Simulation summary

crystal; case; theory; remark; result
near-interface H interstitial in SiO₂/Ge(001); d = 7.2 Å into Ge from interface 2, 2-fold Ge coordination for q = +1, 1-fold for q = -1; HSE06 hybrid DFT; one site in one model; "total spin magnetisation in charge state 0 1 μB; shortest interatomic distance from the H atom to a bonded neighbour, Ge, charge state 0 1.680 Å; IAO charge of the H atom, charge state 0 -0.07 e; maximum Hirshfeld spin moment on a single atom (Ge), charge state 0 0.23 μB"
C on O's site with added H near the interface of amorphous HfO2 on amorphous InGa3Zn2O8; 1.9 Å into the amorphous InGa3Zn2O8 from interface 1; HSE06 hybrid DFT; "one site in one model; its depth differs with its charge"; total spin magnetisation in charge state +3 0.00 μB
a Ga dangling bond (backed by three N) near the interface of Si3N4 on GaN(1-100); 0.6 Å into the GaN from interface 1; HSE06 hybrid DFT; one site in one model; "total spin magnetisation in charge state -1 0.00 μB; shortest interatomic distance from the Ga atom to a bonded neighbour, N, charge state -1 2.084 Å; IAO charge of the Ga atom, charge state -1 0.36 e"
V_Si–H complex near the interface of Si₄O₅N₂ on Si(001); in the silicon, 3.4 Å away from interface 1; HSE06 hybrid DFT; one site in one model; "total spin magnetisation in charge state 0 1 μB; shortest interatomic distance from the H atom to a bonded neighbour, Si, charge state 0 1.490 Å; IAO charge of the H atom, charge state 0 -0.10 e; maximum Hirshfeld spin moment on a single atom (Si), charge state 0 0.50 μB"